Stillinger-Weber (force field) gives Hg3SSe2 (P3m1) (pressure: 2 GPa) a mean atomic volume of 26.2 Å³ per atom. PBEsol gives MgZn4O5 (I-4m2) a lowest q = 0 optical phonon frequency ν_opt (minus sign if imaginary) of 86.30 1/cm. r2SCAN predicts that TaNbVN3 (Cm) has a cell parameter a of 7.502 Å, a cell length b of 2.896 Å, a c lattice constant of 5.721 Å, a ρ of 10.03 g/cm^3, a mean distance to the closest neighbouring atom of 2.144 Å and a ∠(a, c) of the conventional cell of 102.3 °. PBEsol gives Hf3NbRu2 (I-4m2) a ΔEf of -0.39 eV atom⁻¹.